Computed values

| Crystal | Space group | Functional | Result |
|---|---|---|---|
| tetragonal RbCrF3 perovskite | I4/mcm | r2SCAN+U+rVV10 | largest site-resolved magnetic moment 3.10 Bohr magnetons; magnetisation μ0M 0.00 T; ferromagnetic stabilization energy relative to the lowest competing magnetic order -3 meV per magnetic atom |
| orthorhombic tin tantalum sulfide SnTaS3 | Pma2, #28 | r2SCAN | largest site-resolved magnetic moment 0.12 Bohr magnetons; magnetisation μ0M 0.01 T; absolute DOS spin polarization at EF 16 %; ferromagnetic stabilization energy relative to the lowest competing magnetic order 3 meV per magnetic atom |
| cubic rubidium tantalum chloride RbTaCl6 | F-43m, #216 | r2SCAN+rVV10 | magnetic moment 0.00 Bohr magnetons per atom |
| tetragonal Al2AsP | P-4m2, #115 | r2SCAN | magnetic moment 0.00 Bohr magnetons per atom |
| triclinic copper magnesium gallium sulfide CuMgGa4S8 | P1, #1 | PBEsol | density 3.56 g/cm^3; density of states at the Fermi level 0.38 per eV per atom |
| trigonal europium rhenium oxide EuRe2O8 | P-3m1, #164 | r2SCAN+rVV10 | E_f -2.16 eV/atom |
| monoclinic CaFe2O2S2 | C2/c, #15 | r2SCAN | largest site-resolved magnetic moment 3.29 Bohr magnetons; magnetisation μ0M 0.00 T; ferromagnetic stabilization energy relative to the lowest competing magnetic order -492 meV per magnetic atom |
| cubic RhPSe | P2_13, #198 | r2SCAN | ion-clamped dielectric constant (r²SCAN) 17.30 |